InTe (P-3m1) | r2SCAN+D3(BJ) | lowest optical phonon frequency at Γ (imaginary shown as negative) 34.31 cm^-1
tetragonal LaVO4 (I41/amd, tetragonal), P = 4.5 GPa | DFT (PBEsol) | lowest optical phonon frequency at Γ (imaginary shown as negative) 31.95 cm^-1 | relative permittivity ε_r (electronic contribution, averaged over directions) 4.337 | polarization-averaged long-wavelength refractive index 2.083 | birefringence Δn (n_e − n_o) 0.218
MgTlAsCl6 (P312, trigonal) | rVV10+SOC | lowest optical phonon frequency at Γ (imaginary shown as negative) 34.34 cm^-1
CoO (P42/mmc), on the lattice of CrO | DFT (PBEsol) | lowest optical phonon frequency at Γ (imaginary shown as negative) 147.8 cm^-1
lanthanum rhodium selenide (La2RhSe) (P4/mmm, tetragonal) | MACE-MPA-0 (machine-learned potential) | lowest optical phonon frequency at Γ (imaginary shown as negative) 32.61 cm^-1
cesium magnesium arsenide (CsMgAs) (P4/nmm, tetragonal) | DFT (PBEsol) | lowest optical phonon frequency at Γ (imaginary shown as negative) 57.90 cm^-1
NiAl3 (C2/m), +2% uniaxial strain along [100], other dimensions held | r2SCAN meta-GGA | lowest optical phonon frequency at Γ (imaginary shown as negative) 97.11 cm^-1
ilmenite-type NaNbO3 (R-3, rhombohedral), +2% equibiaxial strain in (0001) | DFT (PBEsol) | lowest optical phonon frequency at Γ (imaginary shown as negative) 154.7 cm^-1 | relative permittivity ε_r (electronic contribution, averaged over directions) 4.016 | polarization-averaged long-wavelength refractive index 2.004 | birefringence Δn (n_e − n_o) -0.430